| crystal | space group | case | functional | remark | result | lab value |
|---|---|---|---|---|---|---|
| cubic Au1 Ni4 S8 | F-43m | neutral Au-on-Ni antisite, relative to the pure elements, supercell of 26 atoms | SevenNet-0 (machine-learned potential) | - | formation energy E_f 1.72 eV | - |
| rhombohedral Mg3 Zr2 | R-3m | - | PET-MAD-S 1.6 (machine-learned potential) | - | enthalpy of formation 0.03 eV per atom | - |
| Au3Sn2 | Fdd2 | (010) surface, 7.0 Å film | TM | doubtful: it includes the strain energy of another functional's geometry | specific surface energy 0.81 J m-2 | - |
| In4Ga4As5Sb3 | Amm2 | Ge substituting for Sb (site 2 of 2), 1 in 6 | DFT-PBEsol | - | calculated gap between the highest occupied and lowest unoccupied levels 0.000 eV | - |
| tetragonal Cd1 S1 (110) | P4₂/mnm | t_film = 17.5 Å | hybrid DFT (HSE06) | - | ionization potential 4.95 eV | Cd1 S1 (phase not stated): ionisation energy 6.7 eV (single crystal, (110) face, 1x1 surface) |
| monoclinic As2 Ga3 P1 | Pm | neutral P self-interstitial, relative to the pure elements, supercell of 24 atoms | DFT-PBEsol | - | formation energy E_f 3.05 eV | - |
| orthorhombic Au2 Ge2 La1 | Fmmm | - | PBEsol+D3(BJ)-ATM | - | volume per atom 19.8 Å³ per atom | - |
| rhombohedral C1 Mg1 Ti2 | R3m | - | DFT (LDA) | - | DOS within ~0.4 eV of EF 0.750 states/eV per atom | - |
| FeCo6Ga5 | Cmmm | - | PET-OMat-S (machine-learned potential) | - | G_VRH 67.37 GPa; VRH Young's modulus 178.6 GPa; Voigt-Reuss-Hill Poisson ratio ν_VRH 0.325; longitudinal sound speed in the polycrystalline material 5.430 km/s; polycrystalline transverse sound velocity 2.763 km/s; Debye temperature derived from elastic moduli 403.9 K | - |
| Hf4VGa3 | I4/mcm | - | DFT (r2SCAN) | - | unit-cell edge length a 10.50 Å; cell parameter along the c axis 5.225 Å; crystallographic density Dx 11.24 g/cm³; mean nearest-neighbor separation 2.708 Å; minimum interatomic distance 2.612 Å | - |
| orthorhombic Ge2 Pt1 Rh1 (010) | Pmn2₁ | t_film = 11.1 Å | DFT-PBEsol | - | work function 4.80 eV | - |
| MgSc3O | Pm-3m | neutral Sc vacancy, 40-atom cell, from the pure elements | OFR2 | doubtful: it includes the strain energy of another functional's geometry | formation energy E_f 1.68 eV | - |
| C2 Ta1 W1 | - | (11-20) surface slab, ~7 Å thick, outermost Ta replaced by Nb | DFT-PBEsol | - | work function 4.19 eV | - |
| rhombohedral La2 Ni1 O6 Zn1 | R-3 | - | CHGNet 0.3.0 (machine-learned potential) | - | volume per atom 11.9 Å³ per atom | - |
| tetragonal MnRh₂Sb (100) | - | t_film = 8.2 Å | hybrid DFT (HSE06) | doubtful: it includes the strain energy of another functional's geometry | specific surface energy 1.39 J m-2 | - |
| rhombohedral O6 Ti3 V1 | R3 | - | DFT (r2SCAN) | - | calculated band gap 0.00 eV | - |